Computed values

At the r²SCAN+rVV10 level, cadmium selenide (100) [F-43m] covered by copper aluminum ditelluride (001) [I-42d], lattice match 2 shows an ideal work of separation of 1.75 J m-2, a shortest interatomic distance across the interface of 2.43 Å and an interfacial dipole of -0.19 eV.
At the r²SCAN with hybrid band edges level, the interface between a-Sc0.7La0.3O1.5 and 4H-SiC (remark: a learned potential made the glass; this method failed a lab check: barrier for electrons) shows an electron tunneling barrier of 0.497 eV.
According to r²SCAN+rVV10 with HSE06 band edges, AlInN2 (100) [Pmc21] [wurtzite (11-20)] on a strontium orthotitanate (001) [I4/mmm] substrate has a valence band offset (AlInN2 relative to Sr2TiO4) of 2.60 eV and a conduction band offset (AlInN2 relative to Sr2TiO4) of 1.58 eV.
At the r²SCAN+rVV10 level, germanium (111) [Fd-3m] covered by V2GaC (0001) [P63/mmc] (remark: this method failed a lab check: work of separation) shows a work of separation W_sep of 3.11 J m-2.
According to HSE06 + spin-orbit coupling, the interface of AlxGa1−xP (x = 0.75) with AlAs1−xPx (x = 0.6875), strained to GaP (001) has a conduction band offset (AlAs0.3125P0.6875 relative to Al0.75Ga0.25P) of -0.126 eV, a valence band offset (Al0.75Ga0.25P relative to AlAs0.3125P0.6875) of -0.138 eV, a calculated band gap of Al0.75Ga0.25P of 2.206 eV and a calculated band gap of AlAs0.3125P0.6875 of 1.942 eV.
According to r²SCAN+rVV10, thorium tetrachloride (001) [I41/amd] covered by NdHg (100) [Pm-3m] (remark: this method failed a lab check: work of separation) has a work of separation W_sep of 0.97 J m-2.
At the r²SCAN+rVV10 level, R3m GeTe(11-20) on I-42m Cu2HgGeS4(110) shows a work of separation W_sep of 0.68 J m-2, a shortest interatomic distance across the interface of 2.38 Å and an interfacial dipole of -0.98 eV.
At the r²SCAN+rVV10 level, Pm-3m LaSn3(100) on Cmcm MgTi2O5(001) shows a shortest interatomic distance across the interface of 2.29 Å and an interfacial dipole of -0.79 eV.
At the r²SCAN+rVV10 level, palladium silicide (0001) [P-62m] covered by praseodymium hexaboride (111) [Pm-3m] shows a work of separation W_sep of 2.16 J m-2, a shortest interatomic distance across the interface of 2.17 Å and a contact potential difference Φ(PrB6) − Φ(Pd2Si) of -0.30 eV.
According to r²SCAN+rVV10 with HSE06 band edges, a film of Cu6Sn5 (100) [C2/c] on aluminum fluoride (10-14) [R-3c] (remark: this method failed a lab check: a barrier's change between two metals on one substrate) has a φ_Bn of 2.47 eV and a φ_Bp of 8.28 eV.
At the r²SCAN+rVV10 with HSE06 band edges level, R-3m Sr3P2O8(0001) on Pnma LaGaO3(110) shows a valence band offset (Sr3P2O8 relative to LaGaO3) of 0.15 eV and a conduction band offset (Sr3P2O8 relative to LaGaO3) of 2.18 eV.
At the DFT-HSE06 level, Hf_Ni at the NiSi0.5Ge0.5(10-1)/Si0.5Ge0.5(111) interface (at a coverage of 1.88 × 10¹⁴ atoms cm⁻²) (remark: another sort of site lies lower; a lone dopant may differ; an idealized interface; the same calculation in r2SCAN failed its lab check) shows an energy for Ni-site substitution in the second NiSi0.5Ge0.5 atomic layer with respect to the main interfacial site of 0.00 eV and an energy at the Ni site in bulk NiSi0.5Ge0.5 relative to the main interface site of 1.67 eV.
At the r²SCAN with HSE06 band edges level, a Ni3Bi gate on a-SiO2 (remark: a learned potential made the glass; doubtful) shows a φ_Bp of 5.144 eV.
At the r²SCAN with HSE06 band edges level, LaRu2 on top of aluminum phosphide (110) (remark: this method failed its lab check) shows a φ_Bn of 0.39 eV and a φ_Bp of 1.87 eV.
At the r²SCAN+rVV10 level, calcium stannate (100) [Pnma] covered by YRh2 (100) [Fd-3m] (remark: this method failed a lab check: work of separation) shows a work of separation W_sep of 2.82 J m-2.
According to r²SCAN+rVV10, tungsten carbide (11-20) [P-6m2] covered by gallium oxide (0001) [R-3c] (remark: this method missed its lab check) has a static ε_zz of the film (z along the normal) of 17.8.
At the DFT-r2SCAN level, Pd3Sn on top of aluminum nitride (0001) shows an interface energy E_int of 2.13 J m-2.
According to r²SCAN+rVV10, InGaSb2 (100) [P-4m2] [zincblende (110)] covered by cobalt monosilicide (110) [P213] has a shortest interatomic distance across the interface of 2.55 Å and an interfacial dipole of 0.92 eV.
According to r²SCAN+rVV10, titanium nitride (001)/lanthanum aluminate (10−10) (rhombohedral perovskite structure) (remark: this method failed a lab check: a work of adhesion's change between two substrates) has a work of separation W_sep of 1.01 J m-2, a W_adh (upper limit 2 × metal surface energy) of 1.01 J m-2 and a wetting angle θ of 116 deg.
According to r²SCAN+rVV10, I-42d CuInSe2(110) on Fm-3m LiI(110) has a work of separation W_sep of 0.57 J m-2, a shortest interatomic distance across the interface of 2.62 Å and an interfacial dipole of 0.51 eV.
At the r²SCAN+rVV10 level, copper(I) iodide (100) [F-43m] on a cadmium selenide (100) [F-43m] substrate, lattice match 3 (remark: not checked against measurements) shows a valence band offset (CuI relative to CdSe) of 1.61 eV and a conduction band offset (CuI relative to CdSe) of 2.22 eV.
At the r²SCAN+rVV10 level, indium phosphide (110) [F-43m] covered by CaIn2P2 (10-10) [P63/mmc] shows a work of separation W_sep of 0.82 J m-2, a shortest interatomic distance across the interface of 2.54 Å and an interfacial dipole of -1.03 eV.
At the r²SCAN+rVV10 with HSE06 band edges level, lanthanum fluorosulfide (001) [P4/nmm] on an iron diphosphide (101) [Pnnm] substrate shows a valence band offset (LaSF relative to FeP2) of -1.62 eV and a conduction band offset (LaSF relative to FeP2) of -0.88 eV.
At the DFT-r2SCAN level, Ti3Bi on amorphous HfO2 (remark: a learned potential made the glass) shows a vacuum work function of the separated metal slab of 3.502 eV and a work per unit area to separate the interface without relaxation of 1.908 J m-2.
At the r²SCAN+rVV10 level, Si2CN4 (100) [Aea2] covered by hafnium (0001) [P63/mmc] shows a shortest interatomic distance across the interface of 2.07 Å and an interfacial dipole of -0.02 eV.
According to r²SCAN+rVV10, CuZn (110)/scandium diboride (10−11) (aluminium diboride structure) has a work of separation W_sep of 2.82 J m-2, a W_adh (upper limit 2 × metal surface energy) of 2.82 J m-2, a wetting angle θ of 42 deg and an interface distance d_int of 1.83 Å.
At the r²SCAN with HSE06's opening level, amorphous SiO2/largely crystalline HfO2 with an oxide layer whose cations are 50% Nb and 50% Sn (remark: a learned potential made the glass) shows a calculated electronic band gap of the slab model of 3.865 eV.
At the r²SCAN+rVV10 with HSE06 band edges level, calcium manganite (010) [Pnma] on a SrTiN2 (001) [P4/nmm] substrate shows a valence band offset (CaMnO3 relative to SrTiN2) of -1.28 eV and a conduction band offset (CaMnO3 relative to SrTiN2) of -1.29 eV.
At the r²SCAN+rVV10 with HSE06 band edges level, an In2Se3-oct/Sb2Te2Se van der Waals heterostructure (remark: unreliable, as it has next to no gap; this method failed a lab check: barrier for holes) shows a valence band offset (Sb2Te2Se relative to In2Se3-oct) of 0.902 eV.
According to a dielectric-dependent hybrid + spin-orbit coupling, the interface of β-AlInxGa1−xO3 (x = 0.25) with β-Al0.75In0.5Ga0.75O3, strained to β-Ga2O3 (010) has a conduction band offset (β-Al0.75In0.5Ga0.75O3 relative to β-AlIn0.25Ga0.75O3) of -0.661 eV, a calculated band gap of β-AlIn0.25Ga0.75O3 of 5.733 eV and a calculated band gap of β-Al0.75In0.5Ga0.75O3 of 4.960 eV.
At the DFT-r2SCAN level, Sn_Si substitutional impurity at the TiN(001)∥Si(001) interface (at a coverage of 1.35 × 10¹⁴ atoms cm⁻²) (remark: an idealized interface; this method failed its lab check) shows a segregation energy relative to bulk silicon of -0.48 eV and a ΔΦ_Bn (doped − undoped) of -0.01 eV.
At the r²SCAN+rVV10 level, Sr3P2O8 (0001) [R-3m] covered by Ba4As2O (101) [I4/mmm] shows a work of separation W_sep of 0.89 J m-2 and a shortest interatomic distance across the interface of 2.74 Å.